Calculations on Sr2CdAlBi4 in I-4m2 with DFT-PBE (remark: doubtful) yield a lattice constant c of 21.90 Å.